DFT results

At the HSE06+D3(BJ) level, La4SeS3At4 (space group #8) shows a CBM effective mass of 1.02 mₑ.
At the r2SCAN level, Ba4ClF7 (space group #6) shows a CBM effective mass of 0.52 mₑ.
At the HISS level, Cu2ZnGeTe3S (space group #8) shows a CBM effective mass of 0.22 mₑ.
According to PBEsol, InAl2P2As (space group #44) has a CBM effective mass of 0.33 mₑ.
At the r2SCAN level, Ca3In2O6 (space group #139) shows a CBM effective mass of 0.34 mₑ.
According to r²SCAN+D3(BJ), TiSnPtS6 (space group #146) has a CBM effective mass of 1.22 mₑ.
At the r2SCAN level, LiZrRuP (space group #216) shows a CBM effective mass of 3.36 mₑ.
At the HSE06+D3(BJ) level, Al2P2SeS5 (space group #8) shows a CBM effective mass of 0.37 mₑ.
According to mBEEF, LiYSTe (space group #156) has a CBM effective mass of 0.95 mₑ.
At the TASK level, YScNb2O8 (space group #3) shows a CBM effective mass of 2.25 mₑ.
At the r2SCAN level, K2SnHfTe3Se (space group #6) (remark: doubtful) shows a CBM effective mass of 0.54 mₑ.
According to rSCAN, BaPdH2 (space group #166) has a CBM effective mass of 0.32 mₑ.
According to PBEsol, Ba4AsTe2I (space group #139) has a CBM effective mass of 0.32 mₑ.
According to r²SCAN+D3(BJ), MgAlBF8 (space group Cm) has a CBM effective mass of 0.62 mₑ.
At the PBEsol level, Hf2SnPtS8 (space group C2/m) shows a CBM effective mass of 0.40 mₑ.
At the PBEsol level, BeCd2Zn2Te5 (space group #160) shows a CBM effective mass of 0.09 mₑ.
According to LDA, Mg6Se4TeS (space group #8) has a CBM effective mass of 0.18 mₑ.
According to LDA, RbClF2 (space group R-3m) has a CBM effective mass of 1.32 mₑ.
According to r2SCAN, Cs2HgSe (space group #225) has a CBM effective mass of 0.33 mₑ.
According to PBEsol, LaPtSb (space group F-43m) (remark: doubtful: the gap is so narrow that the bands may be inverted) has a CBM effective mass of 0.03 mₑ.
At the PBEsol level, LiHfIrGe (space group F-43m) shows a CBM effective mass of 0.38 mₑ.
According to r²SCAN+D3(BJ), gallium tantalate (space group #109) has a CBM effective mass of 0.91 mₑ.
At the r2SCAN level, K3NaSe4O10 (space group Pm) (remark: doubtful) shows a CBM effective mass of 2.89 mₑ.
At the LDA level, MgCdSeTe (space group Cc) shows a CBM effective mass of 0.11 mₑ.
At the r²SCAN-L level, NaIH6 (space group #166) (remark: doubtful) shows a CBM effective mass of 0.34 mₑ.
At the LDA level, CdPb2SSe2 (space group #36) shows a CBM effective mass of 0.24 mₑ.
At the LDA level, SrZrP2O8 (space group #164) shows a CBM effective mass of 0.71 mₑ.
At the SCAN+rVV10 level, MgCdSeS (space group #1) shows a CBM effective mass of 0.19 mₑ.
At the rSCAN level, KMg2GaO4 (space group #121) shows a CBM effective mass of 0.36 mₑ.
At the PBEsol level, InAl4Sb4P (space group #8) shows a CBM effective mass of 0.27 mₑ.
At the HSE06 level, HgSn4S5 (space group #166) (remark: doubtful: the gap is so narrow that the bands may be inverted) shows a CBM effective mass of 0.14 mₑ.
According to HISS, Au3VTe4 (space group #215) has a CBM effective mass of 1.08 mₑ.